{"compound": "rhombohedral NaCa3(CO3)4", "space_group": "R32", "method": "r2SCAN meta-GGA", "energy of formation [eV/atom]": -2.2}
{"compound": "orthorhombic CeYbAgTe3", "space_group": "Cmcm", "method": "r²SCAN+rVV10", "energy of formation [eV/atom]": -1.3}
{"compound": "tetragonal HfVPd14", "space_group": "P4/mmm", "method": "r2SCAN meta-GGA", "energy of formation [eV/atom]": -0.3}
{"compound": "cubic Sc2CuAl", "space_group": "Fm-3m", "method": "r2SCAN meta-GGA", "energy of formation [eV/atom]": -0.3}
{"compound": "AlTeBr", "space_group": "P21/c", "method": "r²SCAN+rVV10", "energy of formation [eV/atom]": -0.9}
{"compound": "orthorhombic RhCu5Al6", "space_group": "Cmmm", "method": "r2SCAN meta-GGA", "energy of formation [eV/atom]": -0.4}
{"compound": "monoclinic Na4CuPt3O8", "space_group": "C2/m", "method": "r2SCAN meta-GGA", "energy of formation [eV/atom]": -1.1}
{"compound": "orthorhombic Ti2BiSb3", "space_group": "Fmm2", "method": "r2SCAN meta-GGA", "energy of formation [eV/atom]": -0.3}
{"compound": "orthorhombic YCuZn4", "space_group": "Pmma", "method": "r2SCAN meta-GGA", "energy of formation [eV/atom]": -0.3}
{"compound": "tetragonal BaAu4Ge3", "space_group": "P4/mmm", "method": "r2SCAN meta-GGA", "energy of formation [eV/atom]": -0.3}
{"compound": "cubic Pb2Pm2O7", "space_group": "Fd-3m", "method": "r2SCAN meta-GGA", "energy of formation [eV/atom]": -2.3}
{"compound": "orthorhombic KAlVF6", "space_group": "Imma", "method": "r²SCAN+U", "energy of formation [eV/atom]": -3.4}
{"compound": "tetragonal MgTiPd2Bi2", "space_group": "I-42d", "method": "r2SCAN meta-GGA", "energy of formation [eV/atom]": -0.5}
{"compound": "monoclinic RbAgHg2Br6", "space_group": "C2/c", "method": "r²SCAN+rVV10", "energy of formation [eV/atom]": -0.8}
{"compound": "orthorhombic Y2Pt3Zn5", "space_group": "Cmc2_1", "method": "r2SCAN meta-GGA", "energy of formation [eV/atom]": -0.8}
{"compound": "monoclinic BaEu(CN2)Br2", "space_group": "Cm", "method": "r2SCAN meta-GGA", "energy of formation [eV/atom]": -1.6}